Computed values

## Cl-terminated α-cristobalite SiO2(101) (4.9 Cl/nm²), reaction Mo(CO)6 → Mo(CO)5* + CO, A = 1.63 nm² per cell
rev-vdW-DF2//r2SCAN+rVV10 results
remark: r2SCAN+rVV10 missed its lab check on barriers
energy barrier with respect to the adsorbed state: 1.50 eV
apparent barrier (transition state vs. separated reactants): 1.14 eV

## hcp Ru (11-24)[1-100] symmetric tilt grain boundary containing Si, substitutional at a Ru site 1.2 Å from the GB plane, one solute per 0.65 nm²
DFT (r2SCAN) results
remark: this method missed its lab check
E_seg relative to a substitutional site in bulk Ru (negative if bound): -1.11 eV

## gas-phase reaction cod → cyclo[CCH2CH2CHCHCH2CH2CH] + H, cod: 1,5-cyclooctadiene
r2SCAN+rVV10//PBE0-D3(BJ) results
remark: not checked against measurements
reaction enthalpy Δ_rH at T = 298 K: 409.3 kJ mol⁻¹

## second TS in the Si-C bond-breaking reaction of the SiCN model cluster Si(NH2)3-CH2SiH3 with OH⁻(aq), 3 further explicit waters, etchant at 1 mol/L, associative path; at this point: Si-C breaks and H transfer
ωB97M-V/SMD//B3LYP-D4 results
Wiberg bond index of the Si–C bond to the leaving group: 0.17
IAO-derived charge of the silicon center: 1.75 e
charge of the departing C atom in the intrinsic atomic orbital basis: -1.22 e

## Nb4NiSi (space group No. 124), at the r2SCAN equilibrium geometry
DFT (r2SCAN) results
ballistic conductance per unit area across the (001) plane: 0.610 ×10¹⁵ S/m²
ballistic conductance per unit area across the (100) plane: 0.373 ×10¹⁵ S/m²
ballistic conductance per unit area across the (110) plane: 0.381 ×10¹⁵ S/m²
ballistic conductance per unit area across the (101) plane: 0.537 ×10¹⁵ S/m²
ballistic conductance per unit area across the (111) plane: 0.501 ×10¹⁵ S/m²

## the reaction CH3Cl* → CH3* + Cl* on Si-terminated PtSi(011) (axes b < a < c)
harmonic transition-state theory on RPBE//rev-vdW-DF2 results
remark: the reactant is unbound in this method, so this means little
decadic logarithm of the forward rate coefficient in s⁻¹ at 200 °C: 6.3
decadic logarithm of the forward rate coefficient in s⁻¹ at 300 °C: 7.4
decadic logarithm of the forward rate coefficient in s⁻¹ at 400 °C: 8.1

## Al–acac cleavage in Al(CH3CH(CH2)CH3)(acac)* forming Al(CH3CH(CH2)CH3)* and acac* on the Al/Co-terminated (110) surface of CoAl, acac: acetylacetonate
harmonic transition-state theory on rev-vdW-DF2 results
remark: this method missed its lab check on barriers; the program warned about an electronic state; the saddle has no imaginary mode on a rigid slab; DFT didn't follow the whole path
decadic logarithm of the forward rate coefficient in s⁻¹ at 200 °C: 4.8
decadic logarithm of the forward rate coefficient in s⁻¹ at 300 °C: 6.3
decadic logarithm of the forward rate coefficient in s⁻¹ at 400 °C: 7.4

## am-Ga2O3, O atom (bonded to 3 Ga; 2.39 Å from the defect) at an O vacancy holding one H (charge +1; as H on metal; the missing O was bonded to 4 Ga; nearest metals Ga at 1.8 Å, Ga at 2.1 Å, Ga at 2.2 Å, Ga at 2.3 Å and Ga at 3.4 Å)
DFT (r2SCAN) results
remark: not checked against measurements; a learned potential made the glass; without the cell's charged background, about 0.2 eV higher per unit of positive charge; with the core hole its sign may differ
O 1s binding energy shift without final-state effects, relative to the O average in the defect-free film: 0.92 eV
O 1s binding energy shift without final-state effects, relative to the same atom in the absence of the defect: 0.60 eV

## ZrN (space group Fm-3m), Ni on N's site
RPBE on r2SCAN geometries results
remark: not checked against measurements
dissolution energy of Ni with bulk Ni and N2 as reference states: 4.11 eV

## the gas-phase reaction SiBr3CH3 → SiBr2CH2 + HBr
transition-state theory on r2SCAN-D4//PBE0-D3(BJ) with Lindemann falloff results
remark: the same calculation in ωB97M-V missed its lab check on main-group rates; the saddle lies below the separated products
common logarithm of the gas-phase rate coefficient in s⁻¹ at 300 °C, N2 pressure 100 Pa: -13.4

## amorphous Ga-Zn oxide (Ga:Zn = 1:2), Ga atom (with a share of the trapped electrons; neighbours O at 1.83, 1.90 and 1.91 Å; nearest metal Ga at 2.46 Å; 1.74 Å from the defect) at an O vacancy holding one H (charge -1; as H on metal; the missing O was bonded to 2 Ga and 1 Zn; nearest metals Ga at 1.6 Å, Ga at 1.7 Å, Zn at 2.1 Å, Zn at 2.6 Å and Zn at 3.5 Å)
HSE06 ΔSCF on r2SCAN geometries results
remark: not checked against measurements; a learned potential made the glass; metals trap two of the electrons, and in HSE06 such forms are almost never as stable as charge +1; without the cell's charged background, about 0.2 eV higher per unit of positive charge
Ga 2p chemical shift in binding energy, referenced to the average of all Ga sites in the defect-free film: -0.65 eV

## Ge-doped monoclinic ZrO2 (P21/c, 12.5% of cation sites) with the dopants successively filling adjacent cation planes perpendicular to the a axis of the polar phase, fully relaxed Zr28Ge4O64 supercell
r2SCAN+rVV10 results
average clamped static dielectric constant: 20.0
smallest eigenvalue of the static ε_r tensor at zero strain change: 16.5
intermediate principal static κ at fixed strain: 20.7
largest principal low-frequency dielectric constant, clamped (fixed strain): 22.6